Computed values

Pb2HfZrO6 (Cm) was studied in HSE06 hybrid DFT, where its calculated min. direct gap equals 3.71 eV, its mass density equals 8.94 g/cm^3 and its formation energy with respect to competing phases equals 43 meV atom⁻¹.

Within r2SCAN+U+rVV10, rhombohedral Mn2(SeO3)(SeO4) (R3, No. 146) is found to have a mean atomic volume of 14.3 Å³ per atom.

Within r2SCAN meta-GGA, tetragonal Pb2TiReO6 (lead titanium rhenium oxide) (I4/m, No. 87) is found to have a mass density of 9.91 g/cm^3, a formation energy with respect to competing phases of 55 meV atom⁻¹ and a cohesive energy of 5.45 eV per atom.

Within r2SCANh, trigonal Ga2O (gallium oxide) (P-3m1, No. 164) is found to have a magnetization M of 0.00 μ_B/atom.

monoclinic Co2S7 (cobalt sulfide) (P21/m, No. 11) was studied in r2SCAN+rVV10, where its mean atomic volume equals 17.9 Å³ per atom.

Within r2SCAN meta-GGA, monoclinic Li4MnOCl4 (Cm, No. 8) is found to have a maximum magnetic moment on an individual atom of 4.01 μB, a μ_0M_s of 0.00 T and an energetic preference for ferromagnetism over the lowest-lying alternative ordering of -147 meV per magnetic atom.

Within r2SCAN+rVV10, rhombohedral BaPdCl6 (barium palladium chloride) (R-3m, No. 166) is found to have a mean atomic volume of 25.0 Å³ per atom.

Within r2SCAN+rVV10 with independent particles and G0W0's gap, at long wavelengths, orthorhombic ordered Cs0.625Na0.375Br (Pmmm, No. 47) (gap: G0W0, wavelength: 589, thickness: 500) is found to have a n(0) (IPA) of 1.59 and an independent-particle birefringence Δn in the long-wavelength limit of 0.003.